Simulation summary

| compound | system | method | remark | log10 of the relative uptake rate on Ru(0001) versus HfO2 at 150 °C | log10 of the relative uptake rate on Ru(0001) versus HfO2 at 250 °C | log10 of the relative uptake rate on Ru(0001) versus HfO2 at 350 °C |
|---|---|---|---|---|---|---|
| bare Ru(0001) vs. a-HfO2 (6.7 OH/nm²) | initial uptake of tetrakis(tert-butoxo)hafnium after the inhibitor bis(dimethylamino)dimethylsilane (100 Pa; a full layer wherever it stays), precursor pressure of 10 Pa | transition-state theory on r2SCAN+rVV10 (no better than guessing on published processes) | this method missed its lab check on sticking probabilities; first steps on ideal surfaces, not a film's selectivity; one patch of a glass that a learned potential made; this approach missed its lab check on selectivity; uptake on HfO2 is rough; uptake on Ru(0001) may be too high | -4.6 | -4.0 | -3.5 |